Computed values

With PBEsol, we obtain for HgNb2S8Tl5 (C2) (small pair separation) an interaction energy of the pair (negative for attraction) of -0.763 eV. With r2SCAN, we obtain for Fe4NbPd (F-43m) a lattice constant a of 6.820 Å. Calculations on a phosphorus atom occupying a carbon lattice site (P_C) (next to 4 Ge) in C3Ge6Si5 (Cm) (1-in-6 replacement) with AM05 yield a density of states within about 0.4 eV of the Fermi level of 0.129 states/eV per atom. Calculations on a neutral carbon interstitial (C_i) in CNb2Se2 (P-3m1) (35-atom supercell, referenced to the pure elements) with rVV10 yield a defect formation energy of 3.27 eV.